DFT results

solid Ta2(NEt2)4Cl6 (molecular crystal, space group P-1, 2 formula units per primitive cell) was studied in rev-vdW-DF2, where its d_avg(Ta–Cl) equals 2.503 angstrom, its d_avg(Ta–N) equals 1.958 angstrom, its minimum intermolecular Cl–H distance equals 2.75 angstrom, its shortest intermolecular hydrogen–hydrogen contact distance equals 2.15 angstrom and its minimum intermolecular Cl–C distance equals 3.51 angstrom.